Simulation summary

At the r²SCAN level, CrPt8 (I4/mmm, no. 139) shows a real permittivity ε′ at 633 nm of -17 and an imaginary permittivity ε″ at 633 nm of 24.
At the r²SCAN level, YMg4Pd5 (P4/mmm, no. 123) shows a mean Bader effective charge Q_B of Y of 1.59 e, a mean Bader effective charge Q_B of Mg of 1.58 e and a mean Bader effective charge Q_B of Pd of -1.58 e.